Crystal, Space group, Functional, Average volume per atom [A^3/atom]
Ni5Al3, "Cmmm, #65", DFT (PBEsol), 11.3
NiCuSi2, "Pmn21, #31", PET-OMat-S (machine-learned potential), 12.9